{"formula": "Sc₆S₂Se", "sg": "C2/m", "xc": "r²SCAN", "mean S–neighbor distance (9 nearest neighbors) [angstrom]": 2.843}